Computed values

Calculations on iron orthotitanate (Fe2TiO4) [C2/m] (transition: Curie) with HSE06 fit to orders yield a mean-field estimate of the Curie point from J_ij fitted to HSE06 spin-configuration energies of 87 K, a Weiss temperature θ from exchange constants fitted to HSE06 spin-configuration energies of 70 K, a magnon band width W_mag (HSE06 fit to spin configurations) of 24 meV and a D_sw (HSE06 energy mapping) of 12 meV Å². With HSE06 fit to orders, we obtain for lithium copper manganese oxide (LiCu3Mn5O12) [I2_12_12_1] (transition: Curie) a mean-field estimate of the Curie point from J_ij fitted to HSE06 spin-configuration energies of 186 K, a Weiss temperature θ from exchange constants fitted to HSE06 spin-configuration energies of 181 K, a magnon band width W_mag (HSE06 fit to spin configurations) of 53 meV and a D_sw (HSE06 energy mapping) of 55 meV Å². Calculations on manganese(III) fluoride (MnF3) [I4_1/a] (transition: Curie) with HSE06 fit to orders yield a mean-field estimate of the Curie point from J_ij fitted to HSE06 spin-configuration energies of 68 K, a Weiss temperature θ from exchange constants fitted to HSE06 spin-configuration energies of 68 K, a magnon band width W_mag (HSE06 fit to spin configurations) of 18 meV and a D_sw (HSE06 energy mapping) of 17 meV Å². When MnF3 (C2/c) is measured, the Curie-Weiss temperature is 8 K. Calculations on VSCl [Cc] (transition: Curie) with HSE06 fit to orders yield a mean-field estimate of the Curie point from J_ij fitted to HSE06 spin-configuration energies of 416 K, a Weiss temperature θ from exchange constants fitted to HSE06 spin-configuration energies of 414 K, a magnon band width W_mag (HSE06 fit to spin configurations) of 183 meV and a D_sw (HSE06 energy mapping) of 101 meV Å². Calculations on FeV(BO3)2 [R-3] (transition: Curie) with HSE06 fit to orders yield a mean-field estimate of the Curie point from J_ij fitted to HSE06 spin-configuration energies of 204 K, a Weiss temperature θ from exchange constants fitted to HSE06 spin-configuration energies of -151 K, a magnon band width W_mag (HSE06 fit to spin configurations) of 53 meV and a D_sw (HSE06 energy mapping) of 151 meV Å². Calculations on copper iron oxide (Cu5FeO4) [P-1] (transition: Curie) with HSE06 fit to orders yield a mean-field estimate of the Curie point from J_ij fitted to HSE06 spin-configuration energies of 1107 K, a Weiss temperature θ from exchange constants fitted to HSE06 spin-configuration energies of -1222 K and a magnon band width W_mag (HSE06 fit to spin configurations) of 120 meV.